DFT results

Co6HfZr2Si6 [I4/mmm] | r²SCAN+rVV10 | formation energy from the elements -0.75 eV/atom
La3Pd2Ag [R-3c] | DFT (r2SCAN) | formation energy from the elements -0.56 eV/atom
MgTa4Rh5 [P4/mmm] | SevenNet-l3i5 (machine-learned potential) | formation energy from the elements -0.54 eV/atom
PdNi2Si2 [P4/mbm] | DFT (r2SCAN) | formation energy from the elements -0.51 eV/atom
YNiP2 [I-4m2] | hybrid DFT (HSE06) (remark: doubtful: it includes the strain energy of another functional's geometry) | formation energy from the elements -1.15 eV/atom
Hf6CN [P-31c] | MS-B86bl (remark: doubtful: it includes the strain energy of another functional's geometry) | formation energy from the elements -0.68 eV/atom
Sc2Pd4ZnIn [R-3m] | PET-OMAD-S (machine-learned potential) | formation energy from the elements -0.82 eV/atom
Sc2IrCoGa4 [Amm2] | DFT (PBEsol) | formation energy from the elements -0.65 eV/atom